DFT results

Task: estimate the HSE06 on r2SCAN geometries result for a Zn atom (bonded to 4 O; 2.68 Å from the defect) at an O vacancy (charge +2; the missing O was bonded to 2 Ga and 1 Zn; nearest metals Ga at 1.9 Å, Ga at 2.0 Å, Zn at 2.7 Å, Zn at 2.8 Å and Zn at 3.2 Å) in a-InGaZnO4 model prepared by cooling at 3 K/ps (remark: such values missed their lab check; a learned potential made the glass).
Answer: quadrupole coupling C_Q of ⁶⁷Zn 30.0 MHz